First-principles data

We ran DFT (r2SCAN) on C on O's site next to Nb on Zr's site in monoclinic ZrO2 (P21/c) (charge -1, on the O site with 4 Zr at 2.15 to 2.27 Å) (remark: such values missed their lab check, which had only other elements) and found that its ΔEB(Zr 3d) relative to the perfect crystal (initial state, mean of 2 atoms 2.7 Å from the defect centre) is -0.61 eV and its initial-state Zr 3d core-level binding energy shift relative to the pristine crystal for an atom 3.1 Å from the defect center is -0.46 eV.
We ran DFT (r2SCAN) on the N–P complex (N_O–P_Si) in zircon (ZrSiO₄) (q = 0) (remark: such values missed their lab check, which had only other elements) and found that its initial-state Zr 3d core-level binding energy shift relative to the pristine crystal for an atom 2.5 Å from the defect center is -0.24 eV, its initial-state Zr 3d core-level binding energy shift relative to the pristine crystal for an atom 2.8 Å from the defect center is -0.36 eV, its initial-state Zr 3d core-level binding energy shift relative to the pristine crystal for an atom 3.6 Å from the defect center is 0.11 eV, its initial-state Zr 3d core-level binding energy shift relative to the pristine crystal for an atom 3.9 Å from the defect center is 0.15 eV and its initial-state Zr 3d core-level binding energy shift relative to the pristine crystal for an atom 4.0 Å from the defect center is 0.15 eV.